clean (10-10) surface of GaN, surface Ga atom (bonded to H and 3 N; 0.1 Å above the adsorbate-free surface's top heavy atom; one of 2 alike) beside reacted Si2H6 (split into H4Si2 (on N) and 2 × H (on Ga)), coverage 1.01 per nm²; HSE06 ΔSCF on r2SCAN+rVV10 geometries (remark: its lab check passed, but had no case like this; its calibration, in a metal, may not carry over; other products may be lower); Ga 2p3/2 binding energy (referenced to the vacuum level of the adsorbate-free surface, calibrated to one measured line) 1121.85 eV
hydroxylated β-Ga2O3(010), with 5.8 terminal OH and 5.8 bridging OH per nm², surface Ga atom (bonded to 5 O, and to N of the adsorbate; 1.7 Å below the adsorbate-free surface's top heavy atom) beside the adsorbed product of the step O-H* + Zr(NMe2)4 → O-Zr(NMe2)3* + HNMe2, coverage 0.73 per nm²; r2SCAN ΔSCF on r2SCAN+rVV10 geometries (remark: its lab check passed, but had no case like this; its calibration, in a metal, may not carry over; the product may have lower forms); Ga 2p3/2 binding energy (referenced to the vacuum level of the adsorbate-free surface, calibrated to one measured line) 1122.07 eV